Computed values

LiNbO₃ (space group No. 161), LiNbO3-type structure, in tension along [10-10], other stresses relaxed by GGA-PBEsol (remark: the same calculation in r2SCAN missed its lab check; the functionals may not fail in the same way) → ideal tensile strength (first peak of the true stress) 9.83 GPa